First-principles data

## SnS-structured monolayer PbGeSSe with Ge and Se uppermost and Pb and S lowermost, relaxed from a polar start
DFT-PBEsol results
remark: not checked against measurements
a_armchair: 4.168 Å
lattice parameter (zigzag): 4.051 Å
out-of-plane distance Δz between the two surface atomic planes: 2.75 Å
polar metal displacement (armchair direction): 0.211 Å
2D in-plane polarisation: 203 pC/m
electric potential of the vacuum above relative to the vacuum below: -1.105 V

## monolayer of SnS-type Ge2STe whose upper sublayer holds Ge and S and whose lower sublayer holds Ge and Te, relaxed from a polar start
DFT-r2SCAN results
remark: not checked against measurements; another form is lower than the polar one
a_armchair: 4.740 Å
lattice parameter (zigzag): 3.861 Å
out-of-plane distance Δz between the two surface atomic planes: 2.64 Å
polar metal displacement (armchair direction): 0.628 Å
electric potential of the vacuum above relative to the vacuum below: -0.058 V

## monolayer SnGeS2 in the SnS structure, Ge and S on top, Sn and S at the bottom, relaxed from a polar start
DFT-PBEsol results
remark: not checked against measurements
a_armchair: 4.143 Å
lattice parameter (zigzag): 3.862 Å
out-of-plane distance Δz between the two surface atomic planes: 2.69 Å
polar metal displacement (armchair direction): 0.328 Å
2D in-plane polarisation: 303 pC/m
electric potential of the vacuum above relative to the vacuum below: -0.447 V

## monolayer of SnS-type Sn2STe whose upper sublayer holds Sn and S and whose lower sublayer holds Sn and Te, relaxed from a polar start
DFT-r2SCAN results
remark: not checked against measurements
a_armchair: 4.811 Å
lattice parameter (zigzag): 4.203 Å
out-of-plane distance Δz between the two surface atomic planes: 2.86 Å
polar metal displacement (armchair direction): 0.522 Å
2D in-plane polarisation: 365 pC/m
electric potential of the vacuum above relative to the vacuum below: 0.040 V